Calculated properties

Q: What does DFT-r2SCAN give for neutral Vac_S (next to 1 Mo and 2 Ti) in ReMo2TiS8 [No. 25] (24-atom cell, chemical potentials of the pure elements) (remark: doubtful: it includes the strain energy of another functional's geometry)?
A: The defect formation energy is 2.11 eV.

Q: What does BLYP give for Pt_Pd (11-fold site) in CdPd5Se [No. 123] (10% Pt-doped)?
A: The density of states within about 0.4 eV of the Fermi level is 0.364 states/eV per atom.

Q: What does DFT-r2SCAN give for Al_Ga in θ-Ga2Cu (25% Al-doped)?
A: The density of states within about 0.4 eV of the Fermi level is 0.229 states/eV per atom.

Task: estimate the DFT (LDA) result for a neutral N interstitial in InAlN2 [P3m1] (36-atom cell).
Answer: net spin moment of the cell 1.013 μB and largest spin moment on one atom 0.582 μB

Task: estimate the PET-OMat-S (machine-learned potential) result for a neutral W vacancy in ZrWN2 [P-6m2] (32-atom cell, from the pure elements).
Answer: defect formation energy -1.28 eV

As measured, SiO2 (amorphous) has an electron affinity of 0.9 eV (300 K, approximate).
Q: What does revTPSS give for a (100)-oriented surface of α-cristobalite silica [No. 92] (12.7 Å slab)?
A: The electron affinity is 4.79 eV.

Task: estimate the DFT-PBEsol result for neutral Vac_Ga (site 2 of 2) in Ga2CdLi [No. 10] (24 atoms per supercell).
Answer: mean outward shift of the defect site's first shell of neighbours -0.032 Å and largest shift of a host atom 0.110 Å

Q: What does DFT-PBE give for the (010) surface of Sc3InN4 [C2/m] (4.9 Å film)?
A: The mean distance to the nearest neighbour is 2.193 Å, the distance between the film's outermost nuclei is 3.407 Å and the shortest distance between two atoms is 2.095 Å.

Q: What does PET-OMat-S (machine-learned potential) give for a (110)-oriented surface of SnMn2W [No. 225] (6.5 Å slab)?
A: The surface energy is 1.71 J/m2.

Q: What does DFT-r2SCAN give for a (001)-oriented surface of rock-salt yttrium bismuthide (9.4 Å slab)?
A: The density of states within about 0.2 eV of the Fermi level is 0.088 states/eV per atom.

Q: What does DFT-PBEsol give for a (10-10) film of GaN (about 14 Å thick, with B for the outermost Ga)?
A: The electron affinity is 4.04 eV.

Task: estimate the vdW-DF2 result for neutral Vac_Si (site 2 of 3) in a sheet of Si3H (32 atoms per supercell) (remark: doubtful).
Answer: net spin moment of the cell 0.143 μB and largest spin moment on one atom 0.025 μB